{"formula": "amorphous InGaZnO4 of low density (5.24 g/cm³)", "case": "O atom (bonded to 1 In and 2 Ga; 2.69 Å from the defect) at an O vacancy (charge 0; the missing O was bonded to 2 Ga and 1 Zn; nearest metals Ga at 1.6 Å, Ga at 1.7 Å, Zn at 2.6 Å, Ga at 3.3 Å and Zn at 3.5 Å)", "xc": "LAK on r2SCAN geometries", "remark": "such values missed their lab check; a learned potential made the glass", "NQCC C_Q for ¹⁷O [MHz]": 5.48}
{"formula": "a-In–Ga–Zn–O with cation ratio In:Ga:Zn = 1:3:6", "case": "O atom (bonded to 1 In and 2 Ga; 3.32 Å from the defect) at interstitial H (charge +1; as a hydroxyl; nearest metals Ga at 2.3 Å, Zn at 2.5 Å, In at 2.6 Å, In at 2.9 Å and Ga at 2.9 Å)", "xc": "r²SCAN", "remark": "such values missed their lab check; a learned potential made the glass", "NQCC C_Q for ¹⁷O [MHz]": 5.15, "asymmetry parameter of the nuclear quadrupole interaction": 0.67}
{"formula": "a-In–Ga–Zn–O with cation ratio In:Ga:Zn = 1:4:1", "case": "O atom (bonded to 1 In and 2 Ga; 3.33 Å from the defect) at an O vacancy (charge 0; the missing O was bonded to 1 In and 2 Ga; nearest metals Ga at 1.6 Å, Ga at 1.7 Å, In at 2.0 Å, Ga at 3.0 Å and Ga at 3.3 Å)", "xc": "r²SCAN", "remark": "such values missed their lab check; a learned potential made the glass", "NQCC C_Q for ¹⁷O [MHz]": 5.00, "asymmetry parameter of the nuclear quadrupole interaction": 0.47}
{"formula": "amorphous InGaO_x (In/Ga = 1/2)", "case": "O atom (bonded to 1 In and 2 Ga; to 2 In and 2 Ga without the defect; 2.85 Å from the defect) at interstitial H (charge -1; as a hydroxyl; nearest metals In at 2.6 Å, In at 2.7 Å, Ga at 2.9 Å, Ga at 3.0 Å and Ga at 3.2 Å)", "xc": "LAK on r2SCAN geometries", "remark": "such values missed their lab check; a learned potential made the glass; metals trap two of the electrons, and in HSE06 such forms are almost never as stable as charge +1; includes a lasting rearrangement of the glass", "NQCC C_Q for ¹⁷O [MHz]": 4.26}
{"formula": "glassy In2O3", "case": "O atom (bonded to 4 In; 2.17 Å from the defect) at an O vacancy holding two H (charge +2; as one H on metal and a hydroxyl; the missing O was bonded to 4 In; nearest metals In at 2.0 Å, In at 2.3 Å, In at 2.4 Å, In at 3.0 Å and In at 3.7 Å)", "xc": "HSE06 on r2SCAN geometries", "remark": "such values missed their lab check; a learned potential made the glass", "NQCC C_Q for ¹⁷O [MHz]": -2.62}
{"formula": "a-In–Ga–Zn–O with cation ratio In:Ga:Zn = 5:1:6", "case": "O atom (bonded to 2 In and 2 Zn; 3.94 Å from the defect) at interstitial H (charge +1; as a hydroxyl; nearest metals Zn at 2.6 Å, Zn at 2.6 Å, In at 2.6 Å, Zn at 2.8 Å and Zn at 2.8 Å)", "xc": "HSE06 on r2SCAN geometries", "remark": "such values missed their lab check; a learned potential made the glass; includes a lasting rearrangement of the glass", "NQCC C_Q for ¹⁷O [MHz]": -2.06}
{"formula": "a-In–Ga–Zn–O with cation ratio In:Ga:Zn = 2:1:1", "case": "O atom (bonded to 3 In and 1 Ga at 2.07 to 2.20 Å), non-defective cell, melt-quench realization 6", "xc": "HSE06 on r2SCAN geometries", "remark": "such values missed their lab check; a learned potential made the glass", "NQCC C_Q for ¹⁷O [MHz]": 3.44}
{"formula": "a-In–Ga–Zn–O with cation ratio In:Ga:Zn = 2:1:3", "case": "O atom (bonded to 3 In and 1 Zn; 3.04 Å from the defect) at an O vacancy (charge +2; the missing O was bonded to 1 In and 2 Zn; nearest metals Zn at 2.2 Å, Zn at 2.3 Å, In at 2.4 Å, Zn at 3.1 Å and In at 3.1 Å)", "xc": "r²SCAN", "remark": "such values missed their lab check; a learned potential made the glass", "NQCC C_Q for ¹⁷O [MHz]": 2.30, "asymmetry parameter of the nuclear quadrupole interaction": 0.33}
{"formula": "amorphous In-Ga-Zn oxide (In:Ga:Zn = 3:2:1)", "case": "O atom (bonded to 3 In and 1 Ga; 2.58 Å from the defect) (the higher in coupling of 2 such) at an O vacancy holding one H (charge +1; as H on metal; the missing O was bonded to 2 In and 2 Ga; nearest metals Ga at 2.1 Å, In at 2.2 Å, In at 2.2 Å, Ga at 2.4 Å and In at 3.5 Å)", "xc": "LAK on r2SCAN geometries", "remark": "such values missed their lab check; a learned potential made the glass", "NQCC C_Q for ¹⁷O [MHz]": 2.83}
{"formula": "amorphous InZnO_x (In/Zn = 1/1)", "case": "O atom (bonded to 4 Zn at 1.93 to 2.04 Å), non-defective cell, melt-quench realization 3", "xc": "r2SCAN with semicore states", "remark": "such values missed their lab check; a learned potential made the glass", "NQCC C_Q for ¹⁷O [MHz]": 2.41}
{"formula": "a-In–Ga–Zn–O with cation ratio In:Ga:Zn = 3:1:1", "case": "O atom (bonded to 2 In and 1 Ga at 1.88 to 2.18 Å), non-defective cell, melt-quench realization 3", "xc": "HSE06 on r2SCAN geometries", "remark": "such values missed their lab check; a learned potential made the glass", "NQCC C_Q for ¹⁷O [MHz]": 4.11}
{"formula": "a-In–Ga–Zn–O with cation ratio In:Ga:Zn = 1:2:1", "case": "O atom (bonded to 3 In and 1 Ga at 1.94 to 2.46 Å), non-defective cell, melt-quench realization 4", "xc": "HSE06 on r2SCAN geometries", "remark": "such values missed their lab check; a learned potential made the glass", "NQCC C_Q for ¹⁷O [MHz]": 2.63}
{"formula": "a-In–Ga–Zn–O with cation ratio In:Ga:Zn = 1:3:2", "case": "O atom (bonded to 3 Zn; to 1 Ga and 2 Zn without the defect; 2.70 Å from the defect) at an O vacancy (charge +2; the missing O was bonded to 1 In, 1 Ga and 1 Zn; nearest metals In at 2.2 Å, Ga at 2.5 Å, Zn at 2.7 Å, Zn at 3.0 Å and Ga at 3.8 Å)", "xc": "HSE06 on r2SCAN geometries", "remark": "such values missed their lab check; a learned potential made the glass; includes a lasting rearrangement of the glass", "NQCC C_Q for ¹⁷O [MHz]": 5.90}
{"formula": "amorphous GaZnO_x (Ga/Zn = 1/1)", "case": "O atom (bonded to 2 Ga and 2 Zn; to 2 Ga and 1 Zn without the defect; 2.60 Å from the defect) at interstitial H (charge -1; as H on metal; nearest metals Zn at 1.6 Å, Zn at 1.9 Å, Ga at 2.2 Å, Ga at 3.0 Å and Ga at 3.1 Å)", "xc": "r²SCAN", "remark": "such values missed their lab check; a learned potential made the glass; usually not the lowest form at this charge", "NQCC C_Q for ¹⁷O [MHz]": 2.90, "asymmetry parameter of the nuclear quadrupole interaction": 0.78}
{"formula": "a-In–Ga–Zn–O with cation ratio In:Ga:Zn = 2:2:1", "case": "O atom (bonded to 2 In and 1 Ga; 2.82 Å from the defect) at interstitial H (charge +1; as a hydroxyl; nearest metals In at 2.6 Å, In at 2.8 Å, In at 2.9 Å, In at 3.0 Å and Ga at 3.1 Å)", "xc": "HSE06 on r2SCAN geometries", "remark": "such values missed their lab check; a learned potential made the glass", "NQCC C_Q for ¹⁷O [MHz]": 5.04}
{"formula": "amorphous In-Ga-Zn oxide (In:Ga:Zn = 3:1:2)", "case": "O atom (bonded to 2 Ga and 2 Zn at 1.89 to 2.01 Å), defect-free, quenched sample 1", "xc": "r²SCAN", "remark": "such values missed their lab check; a learned potential made the glass", "NQCC C_Q for ¹⁷O [MHz]": 2.31, "asymmetry parameter of the nuclear quadrupole interaction": 0.61}